r²SCAN run on c-silicon, O–F complex (Oᵢ–Fᵢ), q = +1, point group C1, approximately Cs finished: mean O–Si distance over 2 neighbors of the defect O atom in a 64-site cell with one k-point = 1.640 angstrom, length of the shortest F–Si bond at the defect center in a supercell of 64 lattice sites with single-k-point sampling = 1.720 angstrom, total spin magnetic moment = 0 μB
r²SCAN run on 4H-silicon carbide, P–O complex (P_C–O_C), polytype 4H, defect charge +1, local symmetry C1 finished: ⟨d(O–Si)⟩ over 2 Si neighbors of the defect O = 1.681 angstrom, total spin magnetic moment = 0 μB
PBEsol at r²SCAN's lattice run on beta-silicon nitride (P6₃/m, no. 176), O–O complex (Oᵢ–Oᵢ), charge state -2, C1 symmetry (remark: the defect has a further local mode, which wasn't calculated) finished: average O–Si bond length (2 bonds) for the defect O atom farther from its nearest Si = 1.678 angstrom, d_min(O–Si) at the defect = 1.617 angstrom, bond length r(N–N) in the defect center = 1.431 angstrom